{"formula": "elementary step CoCl2* + H* → CoCl* + HCl* on Co/Si-terminated CoSi(100)", "xc": "harmonic transition-state theory on optB88-vdW//rev-vdW-DF2", "remark": "the same calculation in rev-vdW-DF2 missed its lab check on barriers", "log10 k_fwd (s⁻¹ per site, unit coverages) at 200 °C": -3.6, "log10 k_fwd (s⁻¹ per site, unit coverages) at 300 °C": -0.5, "log10 k_fwd (s⁻¹ per site, unit coverages) at 400 °C": 1.7, "log10 of the backward rate constant in site⁻¹ s⁻¹ at 300 °C and unit coverages": 10.4}
{"formula": "OH adsorbed on bare Rh(111)", "case": "coverage 1.01 per nm², intact", "xc": "vdW-DF2", "remark": "the same calculation in r2SCAN+rVV10 missed its lab check", "binding energy to the surface (negative if bound) [eV]": -2.71}
{"formula": "one Sb atom on free-standing monolayer h-BN with a six-atom hole (one ring) whose 6 rim atoms each carry one H", "xc": "RPBE on r2SCAN+rVV10 geometries", "remark": "the same calculation in r2SCAN+rVV10 missed its lab check", "relative energy of the permeation transition state (reference: isolated atom) [eV]": 1.94, "energy difference between the penetration transition state and an adatom on the pristine sheet, positive if the transition state is higher [eV]": 1.83}
{"formula": "SiO2/strained-Si0.75Ge0.25(001) (in-plane lattice constant of Si)", "case": "O atom (bonded to 2 Si at 1.63 to 1.64 Å with an angle of 132°; 2.5 Å from the defect's centre; 2.8 Å into the amorphous SiO2 from the interface) at an O vacancy (charge 0; 2.7 Å into the amorphous SiO2 from the interface) in a stack", "xc": "PBEsol ΔSCF on HSE06 geometries", "remark": "atoms' shifts narrowly missed their lab check; one small model of the interface; the alloy is an ordered stand-in", "change in the same atom's O 1s binding energy on introducing the defect [eV]": -0.31, "O 1s ΔBE, initial-state part (with defect minus without, same atom) [eV]": -0.05, "ΔEB^final(O 1s), screening term only, vs. the same atom without the defect [eV]": -0.26}
{"formula": "(001) silicon with a SiO2 overlayer", "case": "Si dangling bond (backed by three Si, a model of the Pb1 centre) with N in place of the Si near the interface, in the silicon, 0.7 Å away from interface 2", "xc": "TASK", "remark": "one site in one model; shallow levels aren't counted", "stable charge state throughout the Si band gap [e]": 0.00}
{"formula": "α-quartz SiO2", "case": "hydrogen at an interstitial site neighboring a substitutional magnesium impurity at the silicon site, charge 0, spin 1/2, about C1 symmetry, nucleus: Si with 4 O at 1.61 to 1.62 Å, 3.81 Å from the atom with the most spin", "xc": "HSE06", "remark": "the isotropic part lacks core polarization", "²⁹Si HFC Axx (principal value of smallest magnitude) [MHz]": 16.9, "intermediate-magnitude principal value of the ²⁹Si hyperfine tensor [MHz]": 20.1, "²⁹Si A-tensor eigenvalue of greatest magnitude [MHz]": 20.2}
{"formula": "InGaZnO4 (amorphous, quench rate = 3 K/ps)", "case": "O atom (bonded to 2 In, 1 Ga and 1 Zn; 3.63 Å from the defect) at interstitial H (charge -1; as a hydroxyl; nearest metals Ga at 2.4 Å, Zn at 2.6 Å, Ga at 2.6 Å, In at 2.7 Å and In at 2.9 Å)", "xc": "HSE06 on r2SCAN geometries", "remark": "such values missed their lab check; a learned potential made the glass; metals trap two of the electrons, and in HSE06 such forms are almost never as stable as charge +1; includes a lasting rearrangement of the glass", "¹⁷O quadrupole coupling C_Q (eQV_zz/h) [MHz]": -2.82}
{"formula": "hexagonal LaAg3Al2", "sg": "P6/mmm", "case": "r2SCAN-optimized geometry", "xc": "PBEsol + Boltzmann transport with a constant relaxation time", "remark": "the same calculation in r2SCAN missed its lab check on Hall coefficients for a constant mean free path", "normal Hall coefficient at 295 K (low field along a, negative for n-type conduction) [×10⁻¹⁰ m³/C]": -0.310, "low-field ordinary Hall coeff. (295 K, B ∥ c, n-type negative) [×10⁻¹⁰ m³/C]": 5.23, "ordinary RH at 295 K (low-field limit, directional average, negative if electron-like) [×10⁻¹⁰ m³/C]": 1.54}
{"formula": "diamond cubic Si", "sg": "Fd-3m", "case": "Al on Si's site next to C on Si's site, charge -1, atom: Si with 3 Si at 2.34 to 2.37 Å and 1 Al at 2.47 Å, 2.5 Å from the defect", "xc": "HSE06 ΔSCF on r2SCAN geometries", "remark": "such values missed their lab check; one k-point can split like atoms by about 0.3 eV; the frozen core may make Si's shifts 10 to 20% too large", "change in silicon 2p binding energy from its perfect-crystal value [eV]": -0.80}
{"formula": "single gas-phase pair of neutral Fe and Ag atoms", "case": "lowest-lying state found, measured from the free-atom dissociation limit", "xc": "scalar-relativistic CCSD(T)", "remark": "not checked against measurements; less sure, as one determinant describes the pair poorly", "interatomic potential energy U(r) at r = 1.4 Å [eV]": 23.33, "interatomic potential energy U(r) at r = 2 Å [eV]": 0.754, "interatomic potential energy U(r) at r = 2.2 Å [eV]": -0.326}
{"formula": "bare Cu(111)", "case": "reaction HfCl4 → HfCl3* + Cl* at a full inhibitor layer of 2,2,6,6-tetramethyl-3,5-heptanedione (enol) (bound by Hthd → C11H19O2* + ½ H2; 1.3 per nm²), 1.48 nm² cell", "xc": "r2SCAN+rVV10", "remark": "not checked against measurements; the inhibitors move aside, over an unknown barrier", "E(adsorbed products) − E(separated reactants) [eV]": -2.97}
{"formula": "gas-phase dissociation BH2(SiMe3) → BH(SiMe3) + H", "xc": "PBE0-D3(BJ)//ωB97X-D3(BJ)", "remark": "not checked against measurements", "BDE at 0 K [eV]": 4.11}